Simulation summary

ScRuZn5 (P4/mmm) by r2SCAN -> density 6.758 g/cc, average nearest-neighbor distance 2.607 Å, unit cell dimension a 4.339 Å, lattice constant c 6.172 Å, average first-shell bond length around the Zn site 2.848 Å
IrPtCo₃Al₅ (P4mm) by r2SCAN -> density 9.387 g/cc, average nearest-neighbor distance 2.503 Å, unit cell dimension a 2.846 Å, lattice constant c 15.26 Å, ⟨d_NN⟩ (Co site, 14-fold coordination) 2.635 Å
Nb₃Fe (P4/mmm) by r2SCAN -> density 8.494 g/cc, average nearest-neighbor distance 2.770 Å, unit cell dimension a 4.487 Å, lattice constant c 3.248 Å, ⟨d_NN⟩ (Fe site, 8-fold coordination) 2.770 Å
CsKMoBr6 (F-43m) by PBEsol -> density 4.358 g/cc, average nearest-neighbor distance 2.786 Å, unit cell dimension a 10.44 Å, ⟨d_NN⟩ (Mo site, 6-fold coordination) 2.526 Å
S (R3̄m) by r²SCAN+D3(BJ) -> density 2.389 g/cc, average nearest-neighbor distance 1.900 Å, lattice constant c 4.874 Å, average first-shell bond length around the S site 1.900 Å; vs experimental value: S (S8 molecular solid, Fddd): density 2.07 g/cm³ (298 K)
La₂FeIr₄Sn₃ (P4̄m2) by PBEsol -> density 11.80 g/cc, average nearest-neighbor distance 2.737 Å, unit cell dimension a 4.329 Å, lattice constant c 10.95 Å, average first-shell bond length around the Sn site 2.602 Å
HfRu3N4 (C2/m) by r2SCAN -> density 10.82 g/cc, average nearest-neighbor distance 2.126 Å, unit cell dimension a 11.78 Å, b 3.105 Å, lattice constant c 4.953 Å, ∠(a, c) of the conventional cell 114.4 °
Ti₂TaMo₅ (P4₂/mmc) by r2SCAN -> density 9.867 g/cc, average nearest-neighbor distance 2.741 Å, unit cell dimension a 6.335 Å, lattice constant c 6.344 Å
ZrTiO₄ (I4̄m2) by r2SCAN -> density 4.354 g/cc, average nearest-neighbor distance 1.986 Å, unit cell dimension a 3.900 Å, lattice constant c 10.18 Å, ⟨d_NN⟩ (Zr site, 6-fold coordination) 2.081 Å; vs experimental value: ZrTiO4 (orthorhombic, Pbcn): density 5.15 g/cm³ (theoretical density from unit cell)
Ta₃Zn (Pm3̄n) by PBEsol -> density 15.10 g/cc, average nearest-neighbor distance 2.633 Å, unit cell dimension a 5.115 Å, ⟨d_NN⟩ (Zn site, 12-fold coordination) 2.859 Å
C23H12F3NO6Te4 (P-1) by rVV10 -> density 2.605 g/cc, average nearest-neighbor distance 1.296 Å, unit cell dimension a 8.434 Å, b 8.535 Å, lattice constant c 18.03 Å, ⟨d_NN⟩ (Te site, 2-fold coordination) 2.128 Å
Cd7S2Se2Te3 (R3m) by r2SCAN -> density 5.417 g/cc, average nearest-neighbor distance 2.658 Å, unit cell dimension a 4.416 Å, lattice constant c 75.79 Å, ⟨d_NN⟩ (Cd site, 4-fold coordination) 2.709 Å
Mg₂SnSiAs₄ (I4̄2m) by r2SCAN -> density 4.062 g/cc, average nearest-neighbor distance 2.459 Å, unit cell dimension a 5.769 Å, lattice constant c 12.16 Å, ⟨d_NN⟩ (Mg site, 4-fold coordination) 2.582 Å
TiWRu2Si4 (P2/m) by r2SCAN -> density 8.091 g/cc, average nearest-neighbor distance 2.473 Å, unit cell dimension a 5.262 Å, b 2.920 Å, lattice constant c 7.295 Å, ∠(a, c) of the conventional cell 90.13 °
V₆SnGe (Pm3̄) by r2SCAN -> density 7.287 g/cc, average nearest-neighbor distance 2.403 Å, unit cell dimension a 4.838 Å, ⟨d_NN⟩ (Ge site, 12-fold coordination) 2.679 Å
UPO (P4/nmm) by PBEsol -> density 11.14 g/cc, average nearest-neighbor distance 2.334 Å, unit cell dimension a 3.391 Å, lattice constant c 7.386 Å, ⟨d_NN⟩ (O site, 5-fold coordination) 2.423 Å